{"formula": "orthorhombic Ba2LuGaSe5", "sg": "Cmc21", "xc": "DFT-r2SCAN", "E_f [eV per atom]": -1.90}
{"formula": "trigonal Ba3Sr3Mn4Cr2O18", "sg": "P321", "xc": "a learned potential, on slabs that it relaxed and DFT didn't", "average surface energy of the equilibrium crystal shape from slabs relaxed with a machine-learned potential rather than DFT [J/m²]": 0.88, "fractional contribution of the dominant facet family to the Wulff surface area, using MLFF-relaxed rather than DFT-relaxed slabs [%]": 57, "flatness of the Wulff construction from slabs optimized with a machine-learned interatomic potential and not with DFT": 1, "equilibrium morphology elongation (slabs optimised with an ML potential, not with DFT)": 1.64, "Wulff shape sphericity (MLIP-relaxed slabs, no DFT relaxation)": 0.91}
{"formula": "hexagonal ThPd3", "sg": "P63/mmc", "xc": "DFT-r2SCAN", "density [g/cc]": 12.34, "energy relative to the most stable decomposition products [meV/atom]": 9, "E_coh [eV per atom]": 5.50, "N(EF) [per eV per atom]": 0.30}
{"formula": "orthorhombic cesium stannate", "sg": "Cmc21", "xc": "DFT-r2SCAN", "magnetic moment per atom [μB per atom]": 0.00}
{"formula": "tetragonal Hg2CdZnSe4", "sg": "I-4", "case": "Br_Se defect", "xc": "derived from HSE06, and from a hydrogen-like model (on r²SCAN+rVV10's band mass), and from the study of a defect (r²SCAN+rVV10, against HSE06's band edges)", "formation energy of the donor in its ionized state for EF at the bottom of the conduction band [eV]": 0.36}
{"formula": "rhombohedral Mn2CoAs3", "sg": "R-3m", "case": "(01-15) surface plane", "xc": "RPBE", "hydrogen adsorption energy calculated with the RPBE functional [eV]": 0.07, "sulfur adsorption energy calculated with the RPBE functional [eV]": -0.24, "RPBE adsorption energy of H relative to that of S [eV]": 0.30}
{"formula": "orthorhombic MgPd8Sb2", "sg": "Immm", "case": "(011) surface plane", "xc": "DFT-r2SCAN", "work function φ [eV]": 4.56}
{"formula": "monoclinic vanadium dioxide", "sg": "C2/c", "case": "(011) surface plane, on: cation", "xc": "r²SCAN+U", "energy change upon H2O adsorption on a metal or metalloid ion [eV]": -1.32, "energy change upon NH3 adsorption on a metal or metalloid ion [eV]": -1.54, "adsorption energy difference (H2O minus NH3) at a metal or metalloid cation site [eV]": 0.22}
{"formula": "hexagonal NiCu4Zn", "sg": "P-6", "case": "(0001) surface plane", "xc": "DFT-r2SCAN", "remark": "on the NiCuZn side of (0001), with the saddle 0.29 eV below the gas", "activation barrier Ea for dissociative adsorption of H2(g) calculated with the r2SCAN functional [eV]": 0}
{"formula": "tetragonal BaMgI4", "sg": "I41/a", "case": "(121) surface plane", "xc": "r²SCAN+rVV10", "surface energy σ [J/m²]": 0.27}
{"formula": "monoclinic Cs4Li3MgBiTe3", "sg": "C2/m", "xc": "HSE06+D3", "V/N [Å³ per atom]": 33.0}
{"formula": "tetragonal MgHg2CdTe4", "sg": "I-42m", "xc": "r²SCAN+rVV10", "V/N [Å³ per atom]": 34.4}
{"formula": "monoclinic Zn19Hf3Zr16NbN40", "sg": "Cm", "xc": "DFT-r2SCAN", "bulk modulus [GPa]": 184}
{"formula": "PrHSe", "sg": "P63/mmc", "xc": "DFT-r2SCAN", "E_f [eV per atom]": -1.67}
{"formula": "Li6Nb7O14", "sg": "P63/m", "case": "(0001) surface", "xc": "DFT-r2SCAN", "remark": "on (0001), O next to Li, H to Li and O", "Ea(H2O* dissociation, r2SCAN) [eV]": 0.10}
{"formula": "monoclinic Ca7La4Ge6", "sg": "C2/m", "xc": "DFT-r2SCAN", "V/N [Å³ per atom]": 29.4}
{"formula": "cubic MoNi20Zn2B6", "sg": "Fm-3m", "xc": "DFT-r2SCAN", "density [g/cc]": 8.60, "energy relative to the most stable decomposition products [meV/atom]": 3, "E_coh [eV per atom]": 5.04, "N(EF) [per eV per atom]": 0.49}
{"formula": "monoclinic CoBi3", "sg": "P21/c", "case": "(021) surface plane", "xc": "r²SCAN+rVV10", "surface energy σ [J/m²]": 0.37}
{"formula": "cubic NiGaAl", "sg": "F-43m", "xc": "DFT-r2SCAN", "density [g/cc]": 5.81, "energy relative to the most stable decomposition products [meV/atom]": 82, "E_coh [eV per atom]": 4.09, "N(EF) [per eV per atom]": 0.40}
{"formula": "monoclinic InGaTe3", "sg": "Cm", "xc": "DFT-r2SCAN", "shear modulus G [GPa]": 14, "Young's modulus (Y) [GPa]": 35}
{"formula": "tetragonal Ni4ZnGa3Pb", "sg": "P4/nmm", "case": "(001) surface plane, without spin polarization", "xc": "DFT-PBEsol", "surface energy σ [J/m²]": 0.42}
{"formula": "BiHgO2Cl", "sg": "P21/m", "xc": "r²SCAN+D4", "E_f [eV per atom]": -1.03}
{"formula": "Mg5Pd2Pt4Tl", "sg": "P4/mmm", "xc": "DFT-PBEsol", "E_f [eV per atom]": -0.68}
{"formula": "orthorhombic CsSc3O5", "sg": "Amm2", "xc": "DFT-r2SCAN", "E_f [eV per atom]": -3.38}